Calculated properties

r2SCAN run on Rb2B12H12(1 1 0) surface in Fm-3, H (out of B2H3) termination above 2 H, B, B2H2 (out of B2H3) and B2H, from the bulk band edges finished: electron affinity = 1.56 eV
r²SCAN with HSE06 band edges run on Cu2HfTe2Se in C2/m, Nb_{Hf}, in the growth environment that most promotes this defect finished: formation energy (charge +1, Fermi level at VBM) = 0.98 eV, formation energy (charge 0, Fermi level at VBM) = 1.22 eV, formation energy (charge -1, Fermi level at VBM) = 2.07 eV, formation energy (charge -2, Fermi level at VBM) = 3.30 eV
HSE06 run on lanthanum molybdenum oxide La2MoO6 in I4_1/acd, (1 0 1) surface plane, O termination above half a layer of O, La and Mo, from the bulk band edges finished: E_vac − E_VBM = 6.96 eV
r²SCAN with HSE06 band edges run on Cu2CdGeTe2S2 in C2, Cu vacancy finished: transition level ε(1−/0) measured from the VBM = 0.04 eV, transition level ε(1−/0) measured down from the CBM = 1.01 eV
r2SCAN run on Ba2BiScO6 in Fm-3m, (100) surface, ending in BiScO4 over Ba2O2, from the bulk band edges finished: electron affinity = 3.46 eV
r2SCAN run on strontium gallium tantalum oxide Sr2GaTaO6 in I4/m, small electron polaron finished: trapping energy E_trap = 0.56 eV, Ec − Et = 1.58 eV, lattice deformation energy = 1.02 eV
r2SCAN run on CdCN2 in R-3m, neutral V_{N}, N-rich finished: ΔEf without atomic relaxation = 3.31 eV, ΔM_net = 1 μ_B
r2SCAN run on nickel cobalt chromium sulfide NiCoCr4S8 in F-43m, (1 0 0) surface plane, Cr2S4 termination above Co, Cr2S4 and Ni and, on the other side, Ni termination above Cr2S4 finished: average surface energy = 0.80 J/m^2, tensile surface stress averaged over both faces and all in-plane directions = 0.3 N/m
r²SCAN+rVV10 with HSE06 band edges run on mercury zinc selenide HgZnSe2 in Pna2_1, V_{Hg}, in the growth environment that most promotes this defect (remark: further charges may be stable) finished: defect formation energy at mid-gap = 1.38 eV
r2SCAN run on intermetallic La3Mg4Zn4(1 2 1) surface in Immm, Mg termination above Zn finished: mean of the two principal surface stresses (tension positive) = 0.7 N/m
r²SCAN+rVV10 run on barium copper tantalum sulfide BaCuTaS4 in P2_1/m, (1 1 1) surface plane, CuS termination above S and S finished: mean of the two principal surface stresses (tension positive) = 0.3 N/m
r²SCAN with HSE06 band edges run on silver cadmium gallium sulfide AgCd2GaS4 in I-42m, Ni_{Ga} (remark: further charges may be stable) finished: ZPL energy for hole capture by the -1 charge state = 1.13 eV, Franck–Condon shift for hole capture at charge -1 = 0.24 eV, average vibrational quantum for hole capture by a center of charge -1 = 26 meV, Huang–Rhys factor (lower bound) for hole capture in the -1 charge state = 9.5, classical energy barrier for hole capture by multiphonon emission at charge -1 = 0.81 eV, photoluminescence peak energy for radiative recombination of a valence-band hole with the defect in charge state -1 = 0.89 eV
r2SCAN run on intermetallic SrCu2Sn2 in C2/m, neutral V_{Cu}, Cu-rich finished: energy of formation = 0.74 eV
r²SCAN+rVV10 run on Li2IBr·2H2O in Pmm2 finished: shortest interatomic distance between layers = 2.50 angstrom
HSE06 run on gold indium sulfide AuInS2 in Pccm finished: calculated bandgap in the monolayer limit = 3.66 eV
HSE06 run on tin tungsten oxide SnWO4 in Pnna, (1 0 0) surface plane, 2 O termination above 2 O and W, from the bulk band edges finished: electron affinity = 4.13 eV
r²SCAN with HSE06 band edges run on gallium aluminum phosphide Ga3AlP4 in P-43m, V_{P}, in the growth environment that most promotes this defect (remark: further charges may be stable) finished: defect formation energy at mid-gap = 3.04 eV
r²SCAN with HSE06 band edges run on Ag2P3 in C2/m, S on P's site, site 8j at 0.17 0.38 0.68, in the growth that favours it most finished: defect formation energy at mid-gap = 0.93 eV
r2SCAN run on intermetallic EuGa(0 0 1) surface in C2/m, Eu termination above Eu and 2 Ga finished: vacuum work function = 2.69 eV
r²SCAN+rVV10 run on thallium niobium selenide Tl3NbSe4 in I-43m, (1 0 0) surface plane, 2 Se termination above Tl3Nb finished: specific surface energy = 0.30 J/m^2
r²SCAN+rVV10 run on iridium fluoride IrF3 in C2/m finished: calculated bandgap in the monolayer limit = 2.38 eV, calculated Eg,dir (monolayer) = 2.49 eV, calculated monolayer band gap with spin-orbit coupling = 2.27 eV
r²SCAN+U run on Ba2CoMoO6 in Fm-3m, (110) surface, ending in 2 O over Ba2CoMoO2 finished: calculated surface band gap = 1.94 eV
r²SCAN with HSE06 band edges run on monoclinic ZrO2 in P2_1/c, Al_{i} (remark: further charges may be stable) finished: emission bandwidth at 300 K for hole capture by a center of charge +2 = 0.65 eV
r²SCAN+U run on Li2MnSiO4 in Pmn21, (120) surface, ending in Li over MnO, O and LiO finished: specific surface energy = 0.78 J/m^2